DFT results

## adsorbate-free amorphous Al2O3, inhibitor layer of (dimethylamino)trimethylsilane (bound by SiMe3(NMe2) → SiC4H12N* + CH3*), lateral cell area: 1.11 nm²
optB88-vdW//r2SCAN+rVV10 results
remark: r2SCAN+rVV10 missed its lab check on layers' densities and losses; one more molecule would fit; one patch of a glass that a learned potential made
reaction energy per added molecule (from 0 to 0.9 per nm²): -2.61 eV
reaction energy per added molecule (from 0.9 to 1.8 per nm²): -0.97 eV

## adsorbate-free Co(0001) surface, ordered monolayer of the carboxylic acid C5H10O2 (R-COOH → RCOO* + ½ H2, R = butyl)
BEEF-vdW on rev-vdW-DF2 geometries results
remark: not checked against measurements; a small difference, which magnifies errors
reaction energy per added molecule (on going from 3.81 to 4.76 per nm², negative if favourable): -1.1 eV
reaction energy per added molecule (on going from 4.76 to 5.44 per nm², negative if favourable): 0.3 eV

## W(110) (clean surface), inhibitor layer of hexanethiol (bound by HexSH → C6H13S* + ½ H2), lateral cell area: 1.48 nm²
optB88-vdW//r2SCAN+rVV10 results
remark: r2SCAN+rVV10 missed its lab check on layers' densities and losses
reaction energy per added molecule (from 4 to 4.7 per nm²): -2.50 eV
reaction energy per added molecule (from 4.7 to 5.4 per nm²): -2.08 eV
reaction energy per added molecule (from 5.4 to 6.1 per nm²): -2.25 eV
reaction energy per added molecule (from 6.1 to 6.7 per nm²): 0.46 eV

## Ru(0001) (clean surface), inhibitor layer of acetylacetone (enol) (bound by Hacac → C5H7O2* + ½ H2), lateral cell area: 1.57 nm²
optB88-vdW//r2SCAN+rVV10 results
remark: r2SCAN+rVV10 missed its lab check on layers' densities and losses
reaction energy per added molecule (from 0 to 0.6 per nm²): -1.80 eV
reaction energy per added molecule (from 0.6 to 1.3 per nm²): -1.80 eV
reaction energy per added molecule (from 1.3 to 1.9 per nm²): -1.63 eV
reaction energy per added molecule (from 1.9 to 2.5 per nm²): -0.73 eV
reaction energy per added molecule (from 2.5 to 3.2 per nm²): -0.05 eV

## bare TiN(100), ordered monolayer of the phosphonic acid C4H11O3P (R-PO(OH)2 → RPO3H* + ½ H2, R = butyl)
rev-vdW-DF2 results
remark: not checked against measurements; a small difference, which magnifies errors
reaction energy per added molecule (on going from 3.20 to 3.74 per nm², negative if favourable): -3.2 eV
reaction energy per added molecule (on going from 3.74 to 4.48 per nm², negative if favourable): -3.4 eV

## amorphous WO3 with 4.1 OH per nm² (a model of tungsten's native oxide), inhibitor layer of ethanol (bound by EtOH + OH* → C2H5O* + H2O), 1.46 nm² cell
optB88-vdW//r2SCAN+rVV10 results
remark: r2SCAN+rVV10 missed its lab check on layers' densities and losses; another form might fill its gaps; one patch of a glass that a learned potential made; this layer may not form
reaction energy per added molecule (from 2.7 to 3.4 per nm²): -0.05 eV
reaction energy per added molecule (from 3.4 to 4.1 per nm²): 0.12 eV

## α-quartz SiO2(0001) with 9.7 geminal silanols per nm², ordered monolayer of the silanetriol C12H28O3Si (O-H* + R-Si(OH)3 → O-Si(OH)2R* + H2O, R = dodecyl)
optB88-vdW on rev-vdW-DF2 geometries results
remark: not checked against measurements; the silanes aren't cross-linked; a small difference, which magnifies errors; at one density or more, includes a rearrangement of the surface
reaction energy per added molecule (on going from 3.25 to 4.87 per nm², negative if favourable): -2.4 eV

## hydroxylated hexagonal La2O3(0001), with 10.0 OH per nm², inhibitor layer of aniline (bound by aniline + OH* → C6H6N* + H2O), 1.20 nm² cell
ωB97M-V//r2SCAN+rVV10 results
remark: r2SCAN+rVV10 missed its lab check on layers' densities and losses; sensitive to the site; the full layer is unfavourable at 200 °C and 100 Pa; the slab has a lower form
reaction energy per added molecule (from 2.5 to 3.3 per nm²): 0.56 eV
reaction energy per added molecule (from 3.3 to 4.2 per nm²): 1.03 eV

## Si(100)-(2×1), with one Cl on each dimer atom, inhibitor layer of butanethiol (bound by BuSH + Cl* → C4H9S* + HCl), 1.18 nm² cell
HSE06-D3(BJ)//r2SCAN+rVV10 results
remark: r2SCAN+rVV10 missed its lab check on layers' densities and losses; this layer may not form
reaction energy per added molecule (from 5.1 to 5.9 per nm²): 0.45 eV

## adsorbate-free Cu(111) surface, ordered monolayer of the alkyne C12H5F17 (R-C≡CH → RCC* + ½ H2, R = 1H,1H,2H,2H-perfluorodecyl)
rev-vdW-DF2 results
remark: not checked against measurements; a small difference, which magnifies errors
reaction energy per added molecule (on going from 2.60 to 3.04 per nm², negative if favourable): -1.6 eV
reaction energy per added molecule (on going from 3.04 to 3.64 per nm², negative if favourable): -1.2 eV

## amorphous HfO2 with 6.7 OH per nm², inhibitor layer of trimethylamine (bound by NMe3 → NMe3*), 1.19 nm² cell
rev-vdW-DF2//r2SCAN+rVV10 results
remark: r2SCAN+rVV10 missed its lab check on layers' densities and losses; one more molecule would fit; one patch of a glass that a learned potential made; this layer may not form
reaction energy per added molecule (from 0.8 to 1.7 per nm²): -0.56 eV
reaction energy per added molecule (from 1.7 to 2.5 per nm²): -0.55 eV

## β-Si3N4(0001) with 6.0 OH and 6.0 NH per nm², inhibitor layer of butanal (bound by butanal + H* → C4H9O*), 1.50 nm² cell
optB88-vdW//r2SCAN+rVV10 results
remark: r2SCAN+rVV10 missed its lab check on layers' densities and losses; the slab has a lower form; this layer may not form
reaction energy per added molecule (from 4 to 4.7 per nm²): -0.64 eV
reaction energy per added molecule (from 4.7 to 5.3 per nm²): -0.77 eV
reaction energy per added molecule (from 5.3 to 6 per nm²): -0.49 eV
reaction energy per added molecule (from 6 to 6.7 per nm²): 4.26 eV